First-principles data

| formula | symmetry | system | functional | result | expt. |
|---|---|---|---|---|---|
| cubic CaTiO3 | Pm-3m | -1% biaxial strain in the (001) plane | PBEsol | computed E_g (direct) 2.294 eV | unstrained CaTiO3 (orthorhombic perovskite, Pnma): smallest direct gap = 3.5 eV (Gamma-Gamma, approximate) |
| orthorhombic IrCu3 | Cmmm | - | PBEsol | volume per atom 12.2 Å^3/atom | - |